wurtzite GaN with Mg on 16.7% of the cation sites and Ti on 16.7% of the cation sites, stress-free, one quasi-random Ga32Mg8Ti8N48 cell / r2SCAN+rVV10 / Bader charge of Ga (average) 1.65 e / Bader charge of Mg (average) 1.70 e / Bader charge of Ti (average) 2.04 e / Bader charge of N (average) -1.73 e
amorphous 2:2:1 indium-gallium-zinc oxide, O atom (neighbours Ga at 1.88 Å (which has 4 O), In at 2.08 Å (4 O), In at 2.15 Å (6 O), In at 2.40 Å (6 O)), pristine, quenched model 3, 1 eV broadening, energies calibrated against the measured ZnO peak / r2SCAN with half a core hole (remark: such values missed their lab check; a learned potential made the glass) / O K-edge XANES onset energy at σ = 0.25 Mb 531.89 eV / centroid energy of the O K-edge absorption spectrum between 528 and 548 eV 538.92 eV / energy of the 1st of 2 peaks in the oxygen K-edge X-ray absorption spectrum 533.1 eV / energy position of oxygen K-edge XANES peak 2 of 2 538.4 eV
the aqueous cleavage of the Si-O bond of SiH3-OH by F⁻, 3 further explicit waters, etchant at 1 mol/L, associative path / DLPNO-CCSD(T)/CBS//B3LYP-D4 plus ωB97M-V/SMD solvation (remark: this method missed its lab check; no saddle was found, so a constrained structure stands in for it) / free energy of the second transition state (Si–O bond breaking and hydrogen transfer) with respect to the isolated reactants at 25 °C 83.7 kJ/mol
magnesium substituting for aluminum at the 180-degree domain wall on (21-30) in wurtzite AlN, inversion domain boundary (IDB*) stepping via migration of its kinks, kink spacing 2½ cells, +4% biaxial strain normal to the polar axis, q = -1, 83 Å² of wall per defect / LDA on r2SCAN+rVV10 geometries (remark: not checked against measurements; uncorrected for its images' field, which can attract the wall) / domain-wall step barrier through the defect, easier direction 0.479 eV / barrier to the wall stepping through the defect in the less favourable direction 0.483 eV / overall activation energy for the domain wall to cross the defect, easier direction 0.728 eV / overall migration barrier of the domain wall past the defect in the harder direction 0.779 eV
monoclinic HfO<sub>2</sub> (P21/c), epitaxially strained to the (011) plane of the polar phase at -2% biaxial strain, in its own lowest-energy orientation / r2SCAN+rVV10 / Bader charge of Hf (average) 2.73 e / Bader charge of O (average) -1.36 e
surface reaction CH<sub>3</sub>C(CH)(CH<sub>3</sub>)NH<sub>2</sub>(ads) + O(ads) → CH<sub>3</sub>C(C)(CH<sub>3</sub>)NH<sub>2</sub>(ads) + OH(ads) on Mo(110) / optB88-vdW//rev-vdW-DF2 (remark: the same calculation in rev-vdW-DF2 missed its lab check) / energy barrier measured from the isolated adsorbed reactants 1.35 eV
aqueous [TaF(OH)4(H2O)], octahedral, singlet / B3LYP-D4/C-PCM with 12 explicit outer waters / mean bond length ⟨Ta–F⟩ 1.956 Å / mean Ta–O(hydroxido) bond length 1.955 Å / Ta–water bond distance (avg.) 2.275 Å / n<sub>HB</sub> donated to outer-shell waters 6 / number of HOH···solute hydrogen bonds from the outer waters 5
third transition state in the aqueous cleavage of the B-O bond of B(OH)2-OSi(OH)3 (a cluster model of borosilicate glass) by water, 3 further explicit waters, in pure water, associative path; at this point: B-O breaks and H transfer / ωB97M-V/SMD//B3LYP-D4 / Wiberg index of the scissile B–O bond to the leaving group 0.59 / IAO net charge q(B) of the central atom 0.90 e / net atomic charge of the leaving O from IAO population analysis -0.83 e
otherwise H-terminated Si(001)-2×1, band of the antisymmetric C-H stretch of CH3 bonded to Si (2 modes per cell) at the reacting site after the step SiH3CH3(g) → SiH2CH3* + H* (at the two atoms of one dimer (bare Ge and bare Ge)), computational cell 2.4 nm² in area / rev-vdW-DF2 (remark: not checked against measurements; the product may have lower forms) / infrared intensity per cell for polarization perpendicular to the surface 3.0 km/mol
amorphous 1:1:2 indium-gallium-zinc oxide, O atom (bonded to 2 In, 1 Ga and 1 Zn; 2.99 Å from the defect) at an O vacancy holding one H (charge -1; as H on metal; the missing O was bonded to 1 In, 1 Ga and 2 Zn; nearest metals In at 1.7 Å, In at 2.1 Å, Zn at 2.2 Å, Ga at 2.7 Å and Zn at 3.2 Å) / HSE06 on r2SCAN geometries (remark: such values missed their lab check; a learned potential made the glass; metals trap two of the electrons, and in HSE06 such forms are almost never as stable as charge +1; includes a lasting rearrangement of the glass) / C_Q (e²qQ/h) of ¹⁷O -2.89 MHz
gas-phase reaction SiHF3 → SiF3 + H / PBE0-D3(BJ) / DH_298 (bond dissociation enthalpy) 398.0 kJ/mol / reaction entropy at 298 K and 1 bar 120 J/(mol K)
isolated Sb atom on free-standing monolayer h-BN with a tetravacancy (one N and its 3 neighbours removed) whose 6 rim sites are occupied by O / r2SCAN+rVV10 (remark: not checked against measurements; assumes that the spin changes freely) / barrier to cross the sheet from its landing position 2.47 eV